Calculated properties

Ti₄C₃N (space group Pm-3m, #221) | DFT (r2SCAN) | average volume per atom: 9.9 Å³ per atom
SrMgSnS₄ (space group Ama2, #40) | r2SCAN+rVV10 | average volume per atom: 25.2 Å³ per atom